Calculated properties

Q: What does LAK ΔSCF on r²SCAN geometries give for a Zn atom (neighbours O at 1.90, 2.00 and 2.04 Å; H at 1.66 Å; nearest metal Ga at 2.80 Å; 1.66 Å from the defect) at an O vacancy holding one H (charge -1; as H on metal; the missing O was bonded to 1 In and 3 Zn; nearest metals In at 1.6 Å, In at 1.8 Å, Zn at 2.0 Å, Zn at 3.6 Å and In at 3.9 Å) in InGaZnO4 quenched into the amorphous state at 270 K ps⁻¹ (remark: not checked against measurements; a learned potential made the glass; metals trap two of the electrons, and in HSE06 such forms are almost never as stable as charge +1; includes a lasting rearrangement of the glass; without the cell's charged background, about 0.2 eV higher per unit of positive charge)?
A: The Zn 2p core-level shift (CLS) from the mean Zn binding energy in the pristine film is 0.39 eV.

Q: What does rev-vdW-DF2 give for the reaction Pt(CH3C(O)CHC(CH2)O)* → Pt* + CH3C(O)CHC(CH2)O* on Si-terminated PtSi(011) (axes b < a < c)?
A: The Pt-O separation at the saddle point for the dissociating bond is 2.52 Å, the rigid-slab imaginary frequency at the first-order saddle point, given as a positive number is 89 cm^-1, the net Bader charge on the adsorbate in the activated complex is -2.17 e and the ΔE_ZPE‡ for the forward reaction is -0.01 eV.

Q: What does r²SCAN+rVV10//rev-vdW-DF2 give for the reaction CH3CH(CH3)N* + O* → CH3C(CH3)N* + OH* on the Cu(111) surface (remark: the same calculation in rev-vdW-DF2 missed its lab check)?
A: The barrier height from the separately adsorbed reactants is 0.98 eV.

Q: What does r²SCAN+rVV10 give for monoclinic P21/c ZrO2 co-doped with In (6.25%) and Ta (6.25%) on the cation sublattice (unstressed, disorder represented by a single Zr28In2Ta2O64 quasirandom cell) (remark: not checked against measurements)?
A: The average high-frequency dielectric constant ε∞ is 4.91.

Q: What does r²SCAN ΔSCF on r²SCAN+rVV10 geometries give for an O atom (bonded to C; O-C 1.16 Å; one of 2 alike) of intact adsorbed Ni(CO)4 on bare NiAl(110) (coverage 1.08 per nm²) (remark: not checked against measurements; partly dissociated, with a bond stretched by over 18%; at best metastable, as a reacted form is lower)?
A: The O 1s BE shift (after adding the work function of the surface without adsorbates, reference: O attached to C in Ni(CO)4 vapor) is -3.76 eV, the initial-state part of BE(O 1s) + Φ(adsorbate-free surface) − BE(1s of C-bonded O in Ni(CO)4 gas) is -0.59 eV and the final-state contribution to the O 1s core-level shift relative to O bonded to C in gas-phase Ni(CO)4, with the work function of the adsorbate-free surface added is -3.17 eV.

Task: estimate the CCSD(T)//ωB97X-D3(BJ) result for Cl-atom loss on electron ionization of gaseous MoCl4 (products: MoCl3⁺ + Cl + 2 e⁻) (remark: not checked against measurements).
Answer: 0 K thermochemical limit for the reaction 12.32 eV

Task: estimate the RPBE-D3//r²SCAN+rVV10 result for Ru(EtCp)2 adsorbed on fluorinated α-Al2O3(0001), with 15.3 bridging F per nm² (molecular adsorbate, areal density 0.73 nm⁻²) (remark: not checked against measurements).
Answer: adsorption energy (negative if bound) -0.65 eV

Task: estimate the r²SCAN+rVV10 in VASP result for EtSH adsorbed on Ru(0001), with a quarter layer of O in hcp hollows (2×2) (molecular adsorbate, areal density 0.99 nm⁻²) (remark: not checked against measurements).
Answer: adsorption energy (negative if bound) -1.71 eV

Q: What does r2SCAN give for F on O's site in amorphous In-Ga-Zn oxide (In:Ga:Zn = 3:1:2) (charge -1, as a fluoride ion, with two electrons trapped near it, with F bonded to Zn at 1.96 Å, Zn at 2.07 Å, Ga at 2.10 Å) (remark: a learned potential made the glass; in a larger cell the conduction band may take its electrons)?
A: The highest harmonic wavenumber of the defect with the host atoms frozen is 381 cm^-1 and the Bader charge on that F atom is -0.80 e.

Task: estimate the HSE06-D3(BJ)//r²SCAN+rVV10 with a CCSD(T) cluster correction result for the reaction Si2H5* + H* → SiH2* + SiH4(g) (elimination from an adsorbed fragment; the group's SiH3 leaves with the other site's H) at two neighbouring atoms of a step's edge (Si-Si2H5 and Si-H) on H-covered Si(001)-(2×1) with unrebonded SB step edges, apart from the reacting sites (4.73 nm² slab cell) (remark: not checked against measurements; includes a rearrangement after desorption).
Answer: energy required to desorb the gaseous product -1.29 eV

Q: What does rev-vdW-DF2 give for MoOCl* dissociation to MoCl* + O* at the (110) surface of molybdenum (remark: this method missed its lab check)?
A: The energy barrier for the surface reaction from the adsorbed initial state is 0.50 eV.

Task: estimate the ωB97M-V//ωB97X-D3(BJ) result for the gas-phase dissociation Si2H6 → SiH3 + SiH3 (remark: not checked against measurements).
Answer: bond cleavage energy at 0 K 3.29 eV